Simulation summary

Task: estimate the r²SCAN+rVV10 result for a SnSSe/PtSe₂ stack with the upper layer slid 5/6 of the long diagonal away from AbC CbA stacking, SnSSe uppermost in Se-Sn-S order from the bottom (AbC AcB at 1/3, sites lettered bottom first, anions capitalized, common strained lattice) (remark: not checked against measurements).
Answer: energy measured from that of the AbC AcB stacking sequence 42.08 meV per unit cell, interlayer separation measured between the facing planes of atoms 3.508 Å and electrostatic potential of the top vacuum region relative to the bottom one -245.6 mV

Task: estimate the optB86b-vdW result for a SnSSe (S-Sn-Se from the bottom) on ZrSe₂ bilayer midway between AbC AcB and AbC BaC stacking (registry given bottom first, anions in caps, strained to a shared lattice constant a) (remark: not checked against measurements; rough, as the gap is nearly or fully closed; sensitive to the choice of valence shells).
Answer: energy measured from that of the AbC AcB stacking sequence 21.45 meV per unit cell and interlayer separation measured between the facing planes of atoms 3.087 Å

Q: What does HSE06-D3(BJ) on r²SCAN+rVV10 geometries give for ZrSSe on HfSe₂ with the Se plane at the interface (Se-Zr-S upward), AbC CbA stacking (registry given bottom first, anions in caps, strained to a shared lattice constant a) (remark: not checked against measurements; sensitive to the layer spacing, which this method didn't relax)?
A: The energy measured from that of the AbC AcB stacking sequence is 114.40 meV per unit cell.

Task: estimate the optB86b-vdW result for a bilayer of PtSSe (Se-Pt-S from the bottom) on PtS2 in AbC BaC stacking (sites lettered from the bottom, anions in capitals, strained to a common lattice) (remark: not checked against measurements; sensitive to the choice of valence shells).
Answer: energy measured from that of the AbC AcB stacking sequence 13.73 meV per unit cell and interlayer separation measured between the facing planes of atoms 2.904 Å

Q: What does r²SCAN+rVV10 give for a ZrSSe/SnS₂ stack with the upper layer slid 7/12 of the long diagonal away from AbC CbA stacking, ZrSSe uppermost in S-Zr-Se order from the bottom (AbC AcB at 1/3, sites lettered bottom first, anions capitalized, common strained lattice) (remark: not checked against measurements)?
A: The energy measured from that of the AbC AcB stacking sequence is -2.77 meV per unit cell, the interlayer separation measured between the facing planes of atoms is 3.090 Å and the electrostatic potential of the top vacuum region relative to the bottom one is -62.6 mV.

Task: estimate the r²SCAN+rVV10 result for an antiparallel bilayer of MgBr₂ on ZrSe₂ halfway between AbC AcB and AbC BaC stacking (registry given bottom first, anions in caps, strained to a shared lattice constant a) (remark: not checked against measurements).
Answer: energy measured from that of the AbC AcB stacking sequence 15.73 meV per unit cell, interlayer separation measured between the facing planes of atoms 3.350 Å and electrostatic potential of the top vacuum region relative to the bottom one 103.5 mV

Task: estimate the rev-vdW-DF2 result for a bilayer of ZrSSe (Se-Zr-S from the bottom) on ZrSe2 in AbC CbA stacking (sites lettered from the bottom, anions in capitals, strained to a common lattice) (remark: not checked against measurements; sensitive to the choice of valence shells).
Answer: energy measured from that of the AbC AcB stacking sequence 71.68 meV per unit cell and interlayer separation measured between the facing planes of atoms 3.584 Å